DFT (PBEsol) predicts that a neutral Ga interstitial in Ga4Zn2Ta [I4/mmm] (28-atom simulation cell, with respect to the elemental phases) (remark: doubtful) has an energy of formation of 0.66 eV. HSE12 predicts that AlPt2CaGe [P4/nmm] has a density of states within about 0.4 eV of the Fermi energy of 0.421 states/eV per atom, a C11 of 117.7 GPa, a C12 of 69.23 GPa, a C13 of 122.2 GPa, a C33 of 178.2 GPa and a C44 of 44.09 GPa. hybrid DFT (HSE06) predicts that Br replacing S (site 1 of 2) in Cd2SSe [P-1] (site fraction 1/9) has a calculated max. energy gap near EF of 0.667 eV and a calculated E_LUMO − E_HOMO of 0.000 eV. r2SCAN+D3(BJ)-ATM predicts that MgB2S4(100) surface [I4/m] (slab thickness = 13.5 Å) has an electron affinity of 3.86 eV. hybrid DFT (HSE06) gives Mo replacing vanadium in IrV3Zr2 [R-3m] (site fraction 1/12) a ΔE_sub of 0.30 eV. hybrid DFT (HSE06) predicts that Zn6HfSc5(010) surface [Cmmm] (slab thickness = 20.9 Å) has an E_vac − EF of 3.86 eV. DFT (PBEsol) predicts that Ca replacing Mg (site 6 of 6) in CuYMg4 [Cmmm] (site fraction 1/32) has a density of states within about 0.4 eV of the Fermi energy of 0.544 states/eV per atom. hybrid DFT (HSE06) gives a neutral Au vacancy in HfAuCu4 [F-43m] (24-atom cell) a density of states within about 0.4 eV of the Fermi energy of 0.366 states/eV per atom. DFT (PBEsol) predicts that Al2PdPtCa [P4/nmm] has a density of states within about 0.4 eV of the Fermi energy of 0.500 states/eV per atom. hybrid DFT (HSE06) predicts that Ag3AsS4(100) surface [Pmn21] (slab thickness = 15.5 Å) has an E_surf of 0.23 J/m². DFT (r2SCAN) predicts that In replacing Al (next to 1 N) in AlGa2NP2 [P3m1] (In doping level: 25%) has an a of 3.666 Å, a unit-cell parameter c of 18.17 Å, an average distance from the dopant site to its nearest neighbor of 2.165 Å and a lattice volume change on a per-atom basis of 2.482 %. DFT (r2SCAN) predicts that Cr replacing Mo (12-fold site) in Mo3B2 [P4/mbm] (site fraction 1/18) has a ΔE_sub of 0.02 eV.